{"compound": "Ti2CN", "space_group": "R-3m", "method": "anisotropic Eliashberg theory in PBEsol", "Tc (aniso. Eliashberg) [K]": 1.6}